Formula; Case; Method; Remark; Infrared band strength per cell for out-of-plane polarisation [km/mol]
α-cristobalite SiO₂(101) slab bearing 4.9 single silanols (≡Si-OH) per square nanometer of surface; "band of the bend of NH bonded to Mo and N (the lower in wavenumber of 2 such; one mode per cell) at the reacting site after the step O-MoCl4* + N2H4 → O-MoCl3(NHNH2)* + HCl (earlier: MoCl5 binds at O-H and loses Cl as HCl), 1.6 nm² surface cell"; GGA-PBEsol; "not checked against measurements; the product may have lower forms"; 26